First-principles data

According to HSE06 ΔSCF on r2SCAN+rVV10 geometries, a C atom (in C7H9Ru; bonded to H, 2 C and Ru; one of 4 alike) of the adsorbed product of the step O-H* + Ru(EtCp)2 → O-Ru(EtCp)* + EtCpH on hydroxylated monoclinic HfO₂(1̄11) surface (2.3 terminal OH/nm², 2.3 bridging OH/nm²) (at a coverage of 0.76/nm²) (remark: its lab check passed, but had no case like this; the product may have lower forms) has a C 1s core-level binding energy (CLBE, from the surface's pre-adsorption vacuum level, aligned to one measured peak) of 289.89 eV. According to LAK on r2SCAN geometries, a Zn atom (neighbours O at 1.94, 2.04, 2.16 and 2.21 Å; H at 1.66 Å; nearest metal Zn at 2.90 Å; 1.66 Å from the defect) at interstitial H (charge -1; as H on metal; nearest metals Zn at 1.7 Å, In at 2.0 Å, Ga at 2.9 Å, Zn at 2.9 Å and Zn at 3.2 Å) in In-Ga-Zn oxide (amorphous, 3:1:2 metal atomic ratio) (remark: such values missed their lab check; a learned potential made the glass; usually not the lowest form at this charge) has a C_Q (e²qQ/h) of ⁶⁷Zn of -24.6 MHz and an asymmetry η_Q of the quadrupole coupling tensor of 0.32. At the RPA@PBEsol//r2SCAN+rVV10 level, AlMe3 adsorbed on amorphous InGaZnO4 with 6.9 OH per nm² (adsorbed as the whole molecule, 0.86 per square nanometre) (remark: not checked against measurements; one small patch, and a learned potential made the glass; counts from the monomer, though the vapour can be largely dimers; the surface is metastable, as it has a lower form; at best metastable, as a reacted form is lower in r2SCAN+rVV10) shows a binding energy to the surface (negative if bound) of -1.59 eV. At the ωB97M-V//r2SCAN+rVV10 level, atomic Cl adsorbed on hydroxylated α-Al2O3(0001), with 5.1 terminal OH and 5.1 bridging OH per nm² (surface coverage 0.73 /nm²) (remark: not checked against measurements) shows a binding energy to the surface (negative if bound) of -0.59 eV and an adsorption energy using one-half the total energy of free Cl₂ as the zero of 0.66 eV. According to rev-vdW-DF2, cyclo[C(CH₂)CHCHCHCHCH]* + * → cyclo[C(CH)CHCHCHCHCH]* + H* over Mo(110) (remark: not checked against measurements) has an energy of reaction with all species adsorbed separately of -0.13 eV. According to CCSD(T) with measured sublimation enthalpies, the reaction Ru(tmm)(CO)3(g) + 11/2 O2(g) → Ru(s) + 4 CO2(g) + 3 CO(g) + 3 H2O(g) (tmm: trimethylenemethane) has a reaction enthalpy at 298 K of -23.40 eV. According to rev-vdW-DF2//r2SCAN+rVV10, the reaction SiMe2(nOct)(NMe2) → C12H28NSi* + H* (by C-H scission; SiMe2(nOct)(NMe2) = (dimethylamino)dimethyl(octyl)silane) on bare W(110) (1.48 nm² cell) (remark: r2SCAN+rVV10 missed its lab check on barriers; crowded by its periodic images) has an activation barrier from the adsorbed state of 0.32 eV and a TS energy relative to separated reactants of -1.58 eV. According to r2SCAN-D4//PBE0-D3(BJ), the gas-phase reaction Se(nPr)Cl → SeCl + nPr has a bond dissociation enthalpy (BDE) at 298 K of 238.0 kJ mol⁻¹. According to r2SCAN, chlorine in an interstitial position (Clᵢ) in TaN (space group P6̄2m, hexagonal) (Cl_N plus the kicked-out N atom, p_HCl = p_H₂ = 1 bar, competing compounds not considered) (remark: not checked against measurements; the small cell strains the interstitial, raising its energy) has a log10 of the equilibrium concentration of dissolved Cl in atoms per host atom at 100 °C of -108.5, a log10 of the equilibrium concentration of dissolved Cl in atoms per host atom at 400 °C of -62.5 and a log10 of the equilibrium concentration of dissolved Cl in atoms per host atom at 800 °C of -41.1. According to r2SCAN+rVV10, Hf-substituted rutile TiO₂ (6 Hf_Ti per 8-f.u. cell) (single stress-free SQS cell, Cm, axes as in undistorted rutile, a ≤ b) (remark: not checked against measurements; the cell is polar, so this may be a frozen ferroelectric's response; undoped rutile TiO2 comes out much too soft; includes local shifts around the defects) has an ionic polarization calculated from formal charges of 6.8 μC cm⁻². According to r2SCAN+rVV10, the etch step (*O)3SiF + ClF3(g) → (*O)2SiF2 + *OClF2 (ClF3 breaking the Si-O back bond) on SiO₂ (amorphous, OH surface density 4.1/nm²) (at the silicon atom that originally has one 1.59 Å Si-F bond and 1.60, 1.61 and 1.63 Å Si-O bonds, losing the 1.63 Å bond, 1.45 nm² per cell) (remark: one patch of a glass that a learned potential made; one site of one small amorphous model; the reference surface relaxed to a lower form; the surface is metastable, as it has a lower form) has a computed pre-reaction bandgap of the thin slab with surface states of 6.42 eV and a computed bandgap of the thin slab with surface states in the adsorbed-product configuration of 3.13 eV. At the optB88-vdW//rev-vdW-DF2 level, the reaction chain-C6* → 2 CCC* on Al-terminated RuAl(100) (chain-C6: a chain of bare carbon atoms) (remark: the same calculation in rev-vdW-DF2 missed its lab check) shows an E_a from the adsorbed reactant of 1.92 eV. According to rev-vdW-DF2, an ordered monolayer of the phosphonic acid C4H11O3P (R-PO(OH)2 → RPO3H* + H*, R = butyl, H* on a surface anion) on TiO₂ (anatase, (101) surface, no adsorbates) (5.17 molecules/nm², 2 per cell) (remark: this kind of calculation missed its lab check; such changes were mostly too negative; protons moved, so the layer isn't quite the equation's product) has a coating-induced vacuum level shift without band bending of -1.51 eV. At the HSE06 level, a titanium dopant on a silicon site (Ti_Si) in beta-Si₃N₄ (charge -1, spin 1/2, about Cs symmetry, nucleus: Si with 4 N at 1.67 to 1.74 Å, 2.99 Å from the atom with the most spin, mean of 2 alike) (remark: the isotropic part lacks core polarization) shows a smallest-magnitude principal value of the ²⁹Si hyperfine tensor of -28.9 MHz, an intermediate-magnitude principal value of the ²⁹Si hyperfine tensor of -29.3 MHz and a largest-magnitude principal component of A(²⁹Si) of -34.3 MHz. At the HSE06 level, a zirconium dopant on a molybdenum site (Zr_Mo) in 3R-MoS₂ (remark: less sure for a partly filled d or f shell) shows a charge-state transition level (2-/-) referenced to the VBM of 0.54 eV and a charge-state transition level (2-/-) under the CBM of 0.79 eV. At the r2SCAN on r2SCAN+rVV10 geometries level, a surface Si atom (bonded to Si and Ti, and to 2 O of the adsorbate; 0.4 Å above the adsorbate-free surface's top heavy atom) beside reacted O2 (split into 2 × O (on Si and Ti)) on bare (001) surface of C54-TiSi₂ (at a coverage of 0.64/nm²) (remark: the thin slab distorts; the surface is metastable, as it has a lower form; other products may be lower) shows a Q_Bader of Si (ground state) of 1.28 e and a Bader atomic charge q(Si) in the core-hole final state, hole charge counted of 0.96 e. According to r2SCAN on r2SCAN+rVV10 geometries, a Si atom (bonded to 2 H and 2 I) of intact adsorbed SiH2I2 on bare Si(100), with buckled dimers (p(2×2)) (coverage 0.85 per nm²) (remark: at best metastable, as a reacted form is lower; less sure, as electrons probably drifted into a level that the hole pulls down) has a Bader atomic charge q(Si) in the core-hole final state, hole charge counted of 0.96 e and an adsorbate's uptake of Bader electrons in response to core ionisation (overstates the charge transfer) of 0.39. According to r2SCAN, heavily gallium-doped 4H-SiC (P6_3mc) with 1.56% carbon-site substitution (7.6×10²⁰ cm⁻³) (charge-neutral periodic doping, hexagonal site bonded to 4 silicon atoms, cell fixed to the undoped r2SCAN lattice, dopant site symmetry 3m, no spin-orbit interaction) (remark: not checked against measurements; another form is close in energy, and other methods may prefer it) has a doping-induced energy shift of the lowest sublevel of the split minority-spin conduction band minimum of -0.079 eV, a minority-spin spectral weight of the lowest CBM sublevel of 30 %, a ΔE on doping, 2nd-lowest split CBM level (minority spin) of 0.044 eV and a spectral weight of the second-lowest CBM-derived level (minority spin) of 66 %. At the PBE0-D3(BJ)/SMD//B3LYP-D4 level, H₃O⁺-promoted acid hydrolysis of the Si–N bond at the Si(NH₂)₂-NH unit of the silicon nitride model ring Si(NH₂)₂NH(SiH₂NH) in water (with 3 extra explicit water molecules and 1 M etchant, via an associative route) (remark: this method missed its lab check; probably overstates the barrier, as another protonated group would leave first; ωB97M-V's Si-N barriers are far below those from measured etch rates) shows a Gibbs free energy barrier at 25 °C (largest rise from the reactants or any preceding minimum) of 18.8 kJ mol⁻¹ and a log₁₀(k_TST/s⁻¹) per bond (25 °C, [etchant] = 1 M) of 9.5. At the r2SCAN with HSE06 band edges level, titanium in an interstitial position (Tiᵢ) in Ge (best-case growth conditions for incorporation, μ_Ti = -1.34 eV with the elemental standard state as zero) (remark: an unsure finite-size correction; a lower state may be missing; not checked against measurements) shows a formation energy in the +2 charge state with the Fermi level at the valence band maximum of 2.63 eV, a formation energy in the +1 charge state with the Fermi level at the valence band maximum of 2.73 eV and a formation energy with the Fermi level at midgap of 3.11 eV. At the one-shot HSE06 on r2SCAN+rVV10 orbitals and geometries level, a free-standing Hf₀.₅Zr₀.₅O₂ slab (parent phase: antipolar orthorhombic Pbca, orientation: (011), cation layers: 7) (indices defined for lattice constants 10.0, 5.2, 5.1 Å, hafnium and zirconium occupying alternate planes, nothing adsorbed) (remark: not checked against measurements) shows a surface energy (mean of both faces) of 1.68 J m-2, a ΔE vs. bulk monoclinic (P21/c) of 602.8 meV per cation and a bulk energy of the parent phase with respect to monoclinic P21/c bulk of 54.8 meV per cation. According to optB88-vdW//rev-vdW-DF2, the step in which adsorbed TiNI₃ and adsorbed H react to give adsorbed TiNI₂ and adsorbed HI on N/Ti-terminated TiN(100) (remark: the same calculation in rev-vdW-DF2 missed its lab check) has an activation energy relative to the separately adsorbed reactants of 1.53 eV. According to RPBE on r2SCAN geometries, an added W atom in a-Ni₆₀Nb₄₀ (relaxation started from the biggest holes in the network, averaged over sites) (remark: not checked against measurements; a learned potential made the glass; other atoms move most in some hops) has a saddle-point energy of the lowest-barrier hop relative to bulk W of 2.48 eV. At the DLPNO-CCSD(T)/CBS//B3LYP-D4 plus ωB97M-V/SMD solvation level, the aqueous reaction H2O2 + SiH2(SiH3)2 → H2O + SiH2(SiH3)(OSiH3) (undissociated molecules at 1 mol/L in pure water, no explicit solvent) (remark: checked against only a few measurements) shows a Gibbs free energy of reaction at 25 °C of -498.5 kJ mol⁻¹.